Calculated properties

Q: What does PBE0-D3(BJ)//ωB97X-D3(BJ) give for RhCl₃ + SiCl₃ → RhCl₂ + SiCl₄ (abstraction, gas phase) (remark: the same calculation in ωB97M-V missed its lab check on transition metals' reaction enthalpies; a ground state's spin is unsure)?
A: The molar reaction enthalpy ΔrH at T = 298 K is -252.8 kJ/mol.